Simulation summary

With DFT (r2SCAN), we obtain for NiSb2O6 (space group P42/mnm) (start: r²SCAN) an energy gap E_g of the r²SCAN calculation used as input to G₀W₀ of 1.14 eV.
With derived from DFT (r2SCAN), we obtain for RbNa(NO3)2 (space group I-42d) an energy gap E_g of the r²SCAN calculation used as input to G₀W₀ of 3.95 eV.
With derived from DFT (r2SCAN), we obtain for BaS3O9 (space group C2) an energy gap E_g of the r²SCAN calculation used as input to G₀W₀ of 2.92 eV.
With derived from DFT (r2SCAN), we obtain for CsBaSi2NH6F22 (space group P1, No. 1) an energy gap E_g of the r²SCAN calculation used as input to G₀W₀ of 4.59 eV.
Calculations on (NH4)2Rb3Al4TaF22 (space group P1) (start: r²SCAN) with derived from DFT (r2SCAN) yield an energy gap E_g of the r²SCAN calculation used as input to G₀W₀ of 4.98 eV.
With derived from DFT (r2SCAN), we obtain for rutile GeO2 an energy gap E_g of the r²SCAN calculation used as input to G₀W₀ of 2.59 eV.
With derived from DFT (r2SCAN), we obtain for TiGeNOF9 (space group P212121, No. 19) (start: r²SCAN) an energy gap E_g of the r²SCAN calculation used as input to G₀W₀ of 3.56 eV.
Calculations on ordered Ga0.5Al1.5O3 (space group P-1, No. 2) with derived from DFT (r2SCAN) yield an energy gap E_g of the r²SCAN calculation used as input to G₀W₀ of 4.67 eV.
Calculations on TiGeF8 (space group R-3) (start: r²SCAN) with derived from DFT (r2SCAN) yield an energy gap E_g of the r²SCAN calculation used as input to G₀W₀ of 4.44 eV.
With derived from DFT (r2SCAN), we obtain for high-temperature BaSiO3 an energy gap E_g of the r²SCAN calculation used as input to G₀W₀ of 5.36 eV.
With derived from DFT (r2SCAN), we obtain for Cs2AgW(SH)S4 (space group Pmm2, No. 25) an energy gap E_g of the r²SCAN calculation used as input to G₀W₀ of 0.78 eV.
Calculations on Cs9SrW5TcO24 (space group P1, No. 1) (start: r²SCAN) with derived from DFT (r2SCAN) yield an energy gap E_g of the r²SCAN calculation used as input to G₀W₀ of 3.03 eV.
Calculations on lead tin telluride (Pb3SnTe4) (space group P4/mmm, No. 123) with derived from DFT (r2SCAN) yield an energy gap E_g of the r²SCAN calculation used as input to G₀W₀ of 0.53 eV.
Calculations on Na10CaIn8TiS20 (space group P2) with derived from DFT (r2SCAN) yield an energy gap E_g of the r²SCAN calculation used as input to G₀W₀ of 1.66 eV.
Calculations on Na15Zr8ClO24 (space group Cm, No. 8) (start: r²SCAN) with derived from DFT (r2SCAN) yield an energy gap E_g of the r²SCAN calculation used as input to G₀W₀ of 3.44 eV.
Calculations on alpha-SnWO4 with derived from DFT (r2SCAN) yield an energy gap E_g of the r²SCAN calculation used as input to G₀W₀ of 1.79 eV.